- Ge₅HfN₈ in I4̄, No. 82: PBE (remark: doubtful: it includes the strain energy of another functional's geometry) ΔE_f -0.2 eV/atom
- Co₂PtPd in Cmmm, No. 65, +2% uniaxial strain along [001]: PBEsol near-Fermi-level density of states (DOS, window half-width ≈ 0.2 eV) 1.257 states/eV per atom, average v_F 2.954 10⁵ m/s, degree of spin polarisation around E_F -72.62 %, largest local spin magnetic moment μ_spin 2.044 μ_B
- berlinite-type GaPO₄, +0.75% biaxial strain in the (0001) plane: SevenNet-0+D3(BJ) (machine-learned potential) ΔE vs. the undeformed cell 0.311 meV/atom, average in-plane stress (tensile positive) 0.503 GPa
- LiLaZn4Ge4 in P4mm: SevenNet-0 (machine-learned potential) ΔE_f -0.3 eV/atom
- B₂NP in R3m, No. 160, +3% biaxial strain in the (0001) plane, other dimensions held: PBE calculated E_g^dir 1.121 eV
- monoclinic Ga₂O₃, +1% uniaxial strain along [010]: PBEsol calculated band gap 1.9 eV [measured: unstrained Ga2O3 (C2/m): band gap = 4.8 eV]
- YTaC₂ in R3̄m, No. 166: PBEsol elastic tensor component C13 128.1 GPa, elastic tensor component C33 433.9 GPa, elastic tensor component C44 171.5 GPa, isotropic Poisson ratio (VRH) 0.210, longitudinal wave speed c_L in a polycrystal 6.811 km/s, shear sound speed (polycrystalline) 4.127 km/s
- CdMgSTe in R3m, No. 160, +2% biaxial strain in the (10-10) plane: PBE strain along the (101̄0) plane normal -1.807 %